DFT results

PET-OMat-S (machine-learned potential) gives Y2Se3 (yttrium selenide) in C2/m (+1.5% biaxial strain in the (001) plane) an energy relative to the unstrained cell of 3.318 meV/atom and a mean in-plane stress, positive in tension of 1.195 GPa.